Computed values

crystal & symmetry & case & functional & remark & result & lab value \\
\hline
K2CdSnS4 & I-4 & (100) surface, 18.1 Å film & vdW-DF2 & - & conduction band minimum below the vacuum level 4.3 eV & - \\
(11-20) KZnSb surface & P-6m2 & d$_{slab}$ = 11.2 Å & DFT (PBEsol) & - & ionisation energy 3.7 eV & - \\
(110) ordered NaCl$_{0.8}$Br$_{0.2}$ surface & C2/m & d$_{slab}$ = 15.1 Å & DFT (PBEsol) & - & surface energy γ 0.4 J m-2 & - \\
Fr2KRuF6 & Fm-3m & neutral Fr vacancy, 30-atom cell, from the pure elements & r2SCAN meta-GGA & doubtful: the run may have ended in a false, metastable or unconverged electronic or spin state & formation energy 3.4 eV & - \\
La2GaSi5 & Amm2 & - & HSE12s & - & volume per atom 20 Å3/atom & - \\
ZnCN2 & I-42d & - & DFT (PBEsol) & doubtful & orientationally averaged effective hole mass (harmonic average) 1.988 m0 & - \\
(110) BeZnS$_2$ surface & Pmn2$_1$ & d$_{slab}$ = 9.7 Å & SCAN & - & computed band gap E$_g$ 2.3 eV & - \\
InAu$_7$Ge$_2$ & I4/mmm & - & r2SCAN meta-GGA & - & minimum optical phonon frequency ω$_{min}$ at the Γ point (imaginary modes negative) 20.88 cm⁻¹ & - \\
AlN & P42/mnm & (110) surface, 13.1 Å film & HLE17 & - & ionisation energy 6.8 eV & AlN (P63mc): ionisation energy = 9.5 eV (air-exposed epitaxial film, unchanged after sputter and anneal, synchrotron ARUPS) \\
(001) IrIn$_2$O$_6$ surface & Pnnm & d$_{slab}$ = 17.4 Å & DFT (PBEsol) & - & work function φ 4.9 eV & - \\
ordered GaSe$_{0.5}$S$_{0.5}$ & Pmn2$_1$ & isolated sheet, layer number N = 1 & GW (G0W0@r2SCAN) & - & computed band gap E$_g$ 3.9 eV & - \\
Al$_3$PAsSb & C222 & - & AM05 & - & computed largest gap near E$_F$ 0.931 eV; computed HOMO-LUMO energy gap ΔE$_{HL}$ 0.931 eV & - \\
baddeleyite-type TiO2 & P21/c & Mg substituting for Ti, 1 in 8 & r2SCAN meta-GGA & - & net spin magnetic moment per cell 1.978 μB; maximum local spin moment 0.711 μB & - \\
CdBr2 & R-3m & sheet, 1 layer & r2SCAN+rVV10 & - & electron band mass 0.37 m0 & - \\
hexagonal MgB$_2$ & - & Ge substitutional on Mg (Ge$_{Mg}$), 1 out of 8 & r2SCAN-L & - & substitution energy 2.5 eV & - \\
AgSCO$_3$F$_3$ & R-3 & isolated sheet, layer number N = 1 & HSE06+D3(BJ) & doubtful: it includes the strain energy of another functional's geometry & formation enthalpy -1.3 eV per atom & - \\
CdI2-type SiS2 & P-3m1 & sheet, 1 layer & HISS & - & ionisation energy 7.4 eV & - \\
RuS & - & isolated sheet & vdW-DF3-opt2 & - & work function φ 4.9 eV & - \\
TiNbMo$_2$ & F-43m & neutral antisite Nb on the Ti sublattice (Nb$_{Ti}$), 32 atoms per supercell, pure elements as reference & MS-B86bl & doubtful: it includes the strain energy of another functional's geometry & formation energy -0.2 eV & - \\
PdSnS & P213 & - & r2SCAN meta-GGA & - & computed E$_g$ (direct) 0.563 eV & - \\
SrMnP & P4/nmm & - & PBEsol+DMFT & - & largest long-lived d-shell local moment in the paramagnetic state 2.046 μB; max. instantaneous d moment 2.677 μB & - \\
chalcopyrite ZnSiP$_2$ & I-42d & Pt substitutional on Zn (Pt$_{Zn}$), 25% Pt-doped & HSE06 hybrid DFT & - & computed largest gap near E$_F$ 1.055 eV; computed HOMO-LUMO energy gap ΔE$_{HL}$ 0.000 eV; maximum local spin moment 0.000 μB & undoped ZnSiP2 (chalcopyrite, I-42d): band gap = 2.07 eV \\
Be2SeTe & I-42d & - & HSE03 & - & computed E$_g$ (direct) 2.756 eV; orientationally averaged effective hole mass (harmonic average) 0.416 m0 & - \\
HfTiBr6 & P-31m & neutral Br vacancy, 24-atom cell & rVV10 & - & density of electronic states g(E) within roughly 0.4 eV on either side of the Fermi level 0.435 states/eV per atom; spin polarization ratio near the Fermi energy 58.72 %; net spin magnetic moment per cell 2.989 μB; maximum local spin moment 1.037 μB & - \\